First-principles data

compound	space group	case	functional	E_form [eV]
chalcopyrite AgInS2	I-42d	neutral S vacancy, S-rich	r2SCAN	2.14